| Compound | Space group | Case | Theory | Result |
|---|---|---|---|---|
| anti-ThCr2Si2-type La2BiO2 | - | +1.6% biaxial strain in (001), no Poisson relaxation | WC | DOS near EF (about ±0.2 eV) 0.169 states/eV per atom |
| V8Rh | I4/mmm, #139 | +2.4% axial strain in the [001] direction | HSEsol | mean atomic volume 12.8 Å³ per atom |
| barium telluride | Pm-3m, #221 | at 1.5 gigapascals | PET-MAD-S 1.6 (machine-learned potential) | average lattice thermal conductivity at 300 K 2.386 W/(m K); isotopically pure lattice thermal conductivity κ_pure at 300 K, averaged over x, y and z 2.403 W/(m K) |
| ordered AlP0.75As0.25 | I-42m, #121 | - | DD-r2SCANH | calculated energy band gap 2.29 eV |